Simulation summary

We ran DFT-PBEsol on monoclinic TaPO5 (space group C2/c) and found that its me* is 0.83 m₀.